DFT results

At the HISS level, Sn4GeSi3 (space group R3m) shows an average volume per atom of 27.1 A^3/atom.
According to PBEsol, CrMo3Ru2 (space group R-3m, rhombohedral) (+2.4% biaxial strain in the (11-20) plane) has a lowest zone-center optical phonon frequency (negative if imaginary) of 68.30 1/cm.
According to HSE06, Al5AsSb4 (space group R3m, rhombohedral) (at 3 GPa) has an average volume per atom of 26.8 A^3/atom.
At the r2SCAN level, CuPd (space group P3m1) shows a D_calc of 10.55 g/cm3, a mean distance to the closest neighbouring atom of 2.555 Å, a lattice constant a of 2.691 Å, a unit-cell parameter c of 8.533 Å and a Cu-site bond length averaged over the 12 nearest neighbours of 2.623 Å.
According to PBEsol, B4InNSb4 (space group R3m, rhombohedral) has a near-Fermi-level density of states (DOS, window half-width ≈ 0.2 eV) of 0.075 states/eV per atom.
According to HSE06, N2RuTiW2 (space group Imm2, orthorhombic) has an average volume per atom of 11.6 A^3/atom.
At the PBEsol+D3(BJ) level, Cl2OS (space group P2_1/m, monoclinic) shows a harmonic mean of the directional hole effective masses of 3.310 m0.
At the HSE06 level, Ga4AlAs3N2 (space group C2) (at 8 GPa) shows a lowest zone-center optical phonon frequency (negative if imaginary) of 108.3 1/cm.